Calculated properties

La3Ru (space group Pnma, No. 62), Pt-on-Ru substitution, 1 out of 8 by MACE-MPA-0 (machine-learned potential) -> energy of substitution -1.66 eV
Ca3LaPd4 (space group P4/mmm, No. 123), Y-on-La substitution, 1 out of 4 by PBEsol -> energy of substitution -0.32 eV
MgTi3N (space group R-3m), Zr substituting for Ti, 1 in 21 by PBEsol -> energy of substitution 0.17 eV
V6IrNi (space group Pm-3), Ru substituting for Ir, 1 in 4 by GAM -> energy of substitution 0.67 eV